Calculated properties

Formula & System & Method & Remark & Common logarithm of the forward reaction rate coefficient (per second, from the adsorbed state) at 250 °C \\
\hline
amorphous SiO$_{2}$ film surface with an areal OH density of 4.1/nm² & reaction O-H* + Ru(cymene)(chd) → O-Ru(chd)(cymene·H)* (Ru(cymene)(chd) = (1,3-cyclohexadiene)(p-cymene)ruthenium) at a full inhibitor layer of bis(dimethylamino)dimethylsilane (bound by SiMe2(NMe2)2 + H* → SiC4H12N* + C2H7N; 2.1 per nm²), less one molecule per cell,, 1.45 nm² cell, gas at 10 Pa & transition-state theory on HSE06-D3(BJ)//r2SCAN+rVV10 & not checked against measurements; one patch of a glass that a learned potential made; the reference layer relaxed to a lower form; the slab has a lower form; with estimated vibrations & -7.3 \\